transition-state theory on HSE06-D3(BJ)//r²SCAN+rVV10 run on methylated a-SiO2 (SiOCH model) with 2.8 Si-CH3 and 1.4 OH per nm², diethyl sulfide adsorbed, 1.45 nm² cell (remark: not checked against measurements; one patch of a glass that a learned potential made; the slab may have a lower form) finished: Arrhenius activation energy of molecular desorption (250 °C) = 0.69 eV, log10 of the rate constant of molecular desorption in s⁻¹ (150 °C) = 8.2, log10 of the rate constant of molecular desorption in s⁻¹ (250 °C) = 9.8, log10 of the rate constant of molecular desorption in s⁻¹ (350 °C) = 10.9, log10 of the rate constant of molecular desorption in s⁻¹ (450 °C) = 11.6
r²SCAN with HSE06 band edges run on rutile TiO2 (P42/mnm), Ir on Ti's site (remark: such peaks were too low in GaN) finished: emission peak if radiative (hole capture at charge -1) = 1.29 eV
rev-vdW-DF2 run on reaction Al(CH3CH(CH2)CH3)(hfac)* → Al(CH3CH(CH2)CH3)* + hfac* on Al-terminated θ-CuAl2(001), hfac: hexafluoroacetylacetonate (remark: the barrier may be too low, as DFT didn't follow the whole path) finished: Al-O distance in the transition state (breaking bond) = 2.55 Å, magnitude of the transition state's imaginary frequency (rigid slab) = 57 cm-1, net Bader charge on the adsorbate in the transition state = -1.81 e, zero-point correction to the forward barrier = -0.04 eV
LAK on r²SCAN geometries run on amorphous mixed oxide of indium, gallium and zinc in the atomic proportions 3:2:1, Zn atom (bonded to 4 O; 3.45 Å from the defect) at an O vacancy holding one H (charge +1; as H on metal; the missing O was bonded to 2 In, 1 Ga and 1 Zn; nearest metals Ga at 1.9 Å, Zn at 2.5 Å, In at 2.7 Å, In at 3.1 Å and In at 3.6 Å) (remark: such values missed their lab check; a learned potential made the glass) finished: quadrupole coupling C_Q of ⁶⁷Zn = 34.3 MHz
DD-PBE0 run on interstitial oxygen in amorphous indium gallium oxide (In:Ga = 3:1), at a site where it rests at charge 0 as a peroxide ion, with O bonded to Ga at 1.95 Å, In at 2.22 Å, and O bonded to Ga at 1.93 Å, In at 2.33 Å, Fermi level at the conduction band minimum, against ½O2 (remark: a learned potential made the glass; not checked against measurements, and a related check on crystals missed; a single hole may be bound too weakly; one site in one model) finished: formation energy (charge -1) = 0.70 eV
scalar-relativistic r²SCAN run on isolated system of one neutral titanium atom and one neutral vanadium atom, lowest electronic state found, spin-unrestricted finished: net number of unpaired spins (0.2 Å apart) = 1, net number of unpaired spins (0.25 Å apart) = 1, net number of unpaired spins (0.3 Å apart) = 1, net number of unpaired spins (0.35 Å apart) = 1, net number of unpaired spins (0.4 Å apart) = 1, net number of unpaired spins (0.45 Å apart) = 1
rev-vdW-DF2 run on the reaction Mo((CH3)3CN)2(N(CH3)2)2* → Mo((CH3)3CN)(N(CH3)2)2* + (CH3)3CN* on Mo(110) precovered with 9.1 O per nm², 1.75 nm² cell finished: Mo-N distance in the transition state (breaking bond) = 3.44 Å, magnitude of the transition state's imaginary frequency (rigid slab) = 42 cm-1, net Bader charge on the adsorbate in the transition state = -0.95 e, zero-point correction to the forward barrier = -0.01 eV
r2SCAN run on dimolybdenum nitride (I41/amd, tetragonal), freestanding 0.37 nm (101) film, 6 atomic layers, both faces Mo-terminated and cut 0.94 Å above the next Mo/N layer (remark: magnetic here, unlike the bulk, perhaps spuriously) finished: largest atomic magnetic moment = 0.38 μB, lowest atomic magnetic moment (negative if opposed to the largest) = 0.00 μB, net sum of the atomic magnetic moments (per 6-atom cell) = 1.14 μB